Simulation summary

formula; system; functional; remark; result
bare TiN(100) slab; "MoOCl4 adsorbed on a full inhibitor layer of pyridine (bound by pyridine → C5H4N* + ½ H2; 4.5 per nm²), 1.78 nm² surface unit cell"; transition-state theory on optB88-vdW//r²SCAN+rVV10; "not checked against measurements; each molecule is taken to wait as the bound ion; the adsorbed precursor is ionized, so this holds only at about one per cell; with estimated vibrations"; "Arrhenius activation energy E_a,des for desorption of the intact molecule, T = 400 °C 2.41 eV; base-10 logarithm of the rate constant for desorption of the intact molecule in s⁻¹ at 250 °C -6.6; base-10 logarithm of the rate constant for desorption of the intact molecule in s⁻¹ at 400 °C -1.4; base-10 logarithm of the rate constant for desorption of the intact molecule in s⁻¹ at 550 °C 1.8"
the aqueous conversion of [Ag(C5H7O2)(H2O)2] (T-shaped, singlet, ligand bound by 1 C) to [Ag(C5H7O2)(H2O)] (linear, singlet, ligand bound by 1 C); "balanced by liquid water; ligand, in any protonation state: acetylacetonate"; ωB97M-V/SMD//B3LYP-D4 with 12 explicit outer waters and a learned potential's vibrations; "not checked against measurements; unsure by about 10 kJ/mol"; ΔG° at 25 °C 9.0 kJ/mol